Formula & Space group & Case & Functional & Remark & Result \\
\hline
low-density amorphous InGaZnO$_4$ (4.75 g/cm³) & - & In atom (bonded to 5 O; 3.81 Å from the defect) at an O vacancy (charge +2; the missing O was bonded to 3 In and 1 Ga; nearest metals In at 2.4 Å, In at 2.6 Å, Ga at 2.7 Å, In at 3.0 Å and Zn at 3.6 Å) & HSE06 on r2SCAN geometries & such values missed their lab check, which had only other elements; a learned potential made the glass; the structure isn't a minimum in HSE06; includes a lasting rearrangement of the glass & ¹¹⁵In NQCC (C_Q) 392 MHz \\
aqueous oxidation of the Si-As bond of Si(OH)3-AsH2 (a cluster model of arsenic-doped silicon) by HO2⁻ & - & stepwise oxidation mechanism, 3 additional explicit waters, etchant concentration 1 mol/L & ωB97M-V/SMD//B3LYP-D4 & this method missed its lab check & Gibbs free energy of the reactant complex relative to the separated reactants at 25 °C -16.2 kJ mol⁻¹; Gibbs free energy of the first transition state (Si-O bond formation) relative to the separated reactants at 25 °C 18.1 kJ mol⁻¹; Gibbs energy of the addition intermediate at 25 °C measured from the isolated reactants 3.3 kJ mol⁻¹; TS2 free energy at 25 °C referenced to infinitely separated reactants (As-O bond making, Si-As and O-O bond breaking, H transfer) 24.3 kJ mol⁻¹; product-complex free energy at 25 °C, referenced to the free reactants -399.9 kJ mol⁻¹ \\
monoclinic HfO$_2$(001) film on an amorphous SiO$_2$ substrate & - & Hf atom (bonded to 6 O at 2.02 to 2.22 Å; 2.4 Å from the defect's centre; 1.5 Å into the monoclinic HfO2 from the interface) at an O vacancy (charge -1; spin moment 1 μB; 0.2 Å into the monoclinic HfO2 from the interface) in a stack & HSE06 ΔSCF & atoms' shifts narrowly missed their lab check; one small model of the interface; the mean of any spin-split line; the frozen core made Hf's shifts 21% too large in test molecules & ΔBE (Hf 4f, same atom, with defect minus without) -1.54 eV \\
Pca2₁ HfO$_2$ with 6.25% La on cation sites, compensated by vacancies on 1.56% of O sites & - & (001) layer biaxially strained by -3%, one Hf$_{30}$La$_2$O$_{63}$ quasirandom cell, no configurational averaging & LDA & not checked against measurements & a 5.055 angstrom; b lattice parameter 4.853 angstrom; c 5.161 angstrom \\
4H-SiC & P6$_3$mc & B-B pair (B$_{\mathrm{C}}$–B$_{\mathrm{C}}$), 4H polytype, charge +1, spin 1/2, on the quasi-cubic site of C and the quasi-cubic site of C, about C1 symmetry, nucleus: Si with 2 C at 1.83 to 1.84 Å and 2 B at 1.97 to 1.98 Å, 1.98 Å from the atom with the most spin & r2SCAN on HSE06 geometries & probably depends on the cell's size; the isotropic part lacks core polarization & ²⁹Si a$_{iso}$ 9.11 MHz; anisotropic part b of the silicon-29 hyperfine interaction (where A∥ = a + 2b) 2.05 MHz \\
CH$_2$C(C)OH* → CHC(C)OH* + H* on Rh(211) & - & - & rev-vdW-DF2 & not checked against measurements & reaction energy at infinite separation of the adsorbed species -0.42 eV \\
outward diffusion of O at the Cu(111) surface & - & 2.0 O atoms/nm², from its most stable site 2.15 to 4.3 Å deep to that up to 2.15 Å deep & r2SCAN+rVV10 + harmonic transition-state theory on rescaled rev-vdW-DF2 geometries and vibrations & - & common logarithm of the first-order rate constant (s⁻¹) at 200 °C 2.0; common logarithm of the first-order rate constant (s⁻¹) at 300 °C 3.9; common logarithm of the first-order rate constant (s⁻¹) at 400 °C 5.2 \\
amorphous In-Ga-Zn oxide (In:Ga:Zn = 1:3:6) & - & Zn atom (bonded to 4 O; 3.77 Å from the defect) at an O vacancy holding one H (charge +1; as H on metal; the missing O was bonded to 1 In, 1 Ga and 2 Zn; nearest metals Ga at 1.9 Å, Zn at 2.0 Å, Zn at 2.4 Å, In at 2.8 Å and Zn at 3.6 Å) & r2SCAN & not checked against measurements; a learned potential made the glass; without the cell's charged background, about 0.2 eV higher per unit of positive charge; with the core hole its sign may differ & Zn 1s binding energy shift in the initial-state approximation, relative to the Zn mean in the pristine film -0.04 eV; initial-state chemical shift of the Zn 1s XPS binding energy from the same atom's defect-free value 0.05 eV \\
single Rh atom adsorbed on Mo(100) & - & - & PBEsol & - & energy change when the adatom swaps with a surface atom -0.169 eV \\
antipolar orthorhombic (Pbca) ZrO2 with Y on 6.25% of the cation sites, Sc on 6.25% of the cation sites and compensating vacancies on 3.12% of the O sites & - & stress-free, one quasi-random Zr28Y2Sc2O62 cell & r2SCAN & not checked against measurements; a more distorted form of the stress-free polar phase is lower & energy above the polar orthorhombic phase (Pca2_1) -3.8 meV per formula unit \\
bare Ru(0001) & - & reaction Ru(tmm)(CO)3 → Ru(tmm)(CO)2* + CO* (Ru(tmm)(CO)3 = tricarbonyl(trimethylenemethane)ruthenium) at a full inhibitor layer of CF3COOH (bound by CF3COOH → C2O2F3* + ½ H2; 6.3 per nm²), 1.57 nm² cell, gas at 10 Pa & transition-state theory on r2SCAN+rVV10 & not checked against measurements; a structure isn't fully relaxed; a surface atom is drawn up, over an unknown barrier; from a constrained structure, not a true saddle; its electronic state is in doubt; other bonds change too; the final products' energy is unknown; the inhibitors move aside, over an unknown barrier; the top may be a constrained point on the way into the layer; with estimated vibrations & log10(r$_{net}$ / s⁻¹) per site at 150 °C, competing reactions neglected -69.1; log10(r$_{net}$ / s⁻¹) per site at 250 °C, competing reactions neglected -56.1; log10(r$_{net}$ / s⁻¹) per site at 350 °C, competing reactions neglected -47.3 \\
low quartz (SiO$_2$) & - & Pt-for-Si substitution (Pt$_{\mathrm{Si}}$), charge +1, spin 1/2, about C2 symmetry, nucleus: Si with 4 O at 1.59 to 1.68 Å, 3.15 Å from the atom with the most spin, mean of 2 alike & PBEsol on HSE06 geometries & the ground state is unsure; the isotropic part lacks core polarization & ²⁹Si a$_{iso}$ 7.17 MHz; anisotropic part b of the silicon-29 hyperfine interaction (where A∥ = a + 2b) -0.36 MHz \\
Si & - & Ga-Sn pair (Ga$_{\mathrm{Si}}$–Sn$_{\mathrm{Si}}$), charge 0, spin 1/2, about C3v symmetry, nucleus: Sn with 3 Si at 2.53 Å and 1 Ga at 2.66 Å, part of the defect and with the most spin & HSE06 & probably depends on the cell's size & net unpaired spin inside the atomic Voronoi polyhedron 0.192 electrons; atomic s spin population ρ$_s$ (PAW sphere) 0.007 electrons; l = 1 component of the spin population in the atom's PAW sphere 0.128 electrons; d-orbital spin population in the atom's PAW sphere 0.004 electrons \\
gaseous SnMeI3 & - & name: triiodo(methyl)tin & binary-encounter-Bethe (BEB) theory on Hartree-Fock orbitals with an ωB97M-V threshold & not checked against measurements & total electron ionization (EI) cross-section maximum 21.7 Å²; incident electron energy at maximum ionization cross section 56 eV \\
tetragonal (P42/nmc) ZrO2 with La on 12.5% of the cation sites and compensating vacancies on 3.12% of the O sites, with the dopants filling adjacent cation planes in turn, normal to the polar phase's a axis & - & relaxed lattice, Zr$_{28}$La$_4$O$_{62}$ simulation cell & r2SCAN+rVV10 & the tetragonal cell is distorted, and is tetragonal only on average & density 6.093 g/cm3 \\
BAs & F$\bar{4}$3m & bismuth on an arsenic site at a coherent twin boundary (CTB) on (111), rotation twin, charge state 0, relative to the same site in the bulk & r2SCAN (VASP) & not checked against measurements & site energy ΔE in a hexagonal (h) stacking environment, 1.1 Å from the centre of the planar defect towards the cation-terminated face -0.104 eV; site energy at 1.7 Å from the fault center toward the anion face (cubic stacking) -0.026 eV; E$_{site}$ at d = 3.8 Å from the fault center (cation-face side, cubic layer) 0.004 eV; site energy at 4.5 Å from the fault center toward the anion face (cubic stacking) 0.001 eV; E$_{site}$ at d = 6.6 Å from the fault center (cation-face side, cubic layer) 0.000 eV \\